First-principles data

At the DFT-r2SCAN level, trigonal Sr2NiSn6 [P-3m1, No. 164] (remark: metallic, and in good metals electrons carry most of the heat) shows a Pugh's ratio B/G of 1.96, a longitudinal acoustic velocity of 3.27 km s⁻¹, a shear sound velocity of 1.80 km s⁻¹, an average sound speed v_avg of 2.01 km s⁻¹, a Debye temp. of 201 K and a glass limit of κ_lat of 0.43 W/m·K.
At the r²SCAN+rVV10 level, cubic AgSc5Se8 [F-43m, No. 216] shows a Pugh's ratio B/G of 3.78, a longitudinal acoustic velocity of 4.44 km s⁻¹, a shear sound velocity of 1.96 km s⁻¹, an average sound speed v_avg of 2.22 km s⁻¹, a Debye temp. of 226 K and a glass limit of κ_lat of 0.54 W/m·K.
According to DFT-r2SCAN, Bi2ZnO4 [C2/m] has a Pugh's ratio B/G of 2.04, a longitudinal acoustic velocity of 3.40 km s⁻¹, a shear sound velocity of 1.85 km s⁻¹, an average sound speed v_avg of 2.07 km s⁻¹, a Debye temp. of 249 K and a glass limit of κ_lat of 0.65 W/m·K.
At the r²SCAN+rVV10 level, trigonal BiSb2Te3 [P-3m1, No. 164] (remark: metallic, and in good metals electrons carry most of the heat) shows a Pugh's ratio B/G of 1.57, a longitudinal acoustic velocity of 2.95 km s⁻¹, a shear sound velocity of 1.73 km s⁻¹, an average sound speed v_avg of 1.92 km s⁻¹, a Debye temp. of 178 K and a glass limit of κ_lat of 0.35 W/m·K.